First-principles data

* orthorhombic Ti2Co3Pt3 [Pmmm]: r2SCAN shear modulus G 119 GPa, Young's modulus of elasticity 300 GPa
* tetragonal Cu4TiTe4 [I-42m]: r2SCAN volume 23.7 Å^3/atom
* Zn2SiO4 [Pbca], Li on Zn's site: r²SCAN, against HSE06's band edges acceptor ionisation energy (E_A − E_V) 1.45 eV
* tetragonal Cu2PtGa [P4/mmm], (221) slab: r2SCAN E_surf 1.37 J/m2